Calculated properties

## Bi2Te (P-3m1, #164)
GFN1-xTB (tight binding) results
volume: 32 Å³ per atom

## In2Al3AsSb4 (Imm2, #44)
DFT-PBE results
formation energy: -0.2 eV per atom

## Th3In5 (Cmcm, #63)
PET-OMat-S (machine-learned potential) results
volume: 28 Å³ per atom

## MnTaS4 (P-6m2, #187), under 0.5 GPa
DFT-PBEsol results
magnetic moment: 0.2 μB per atom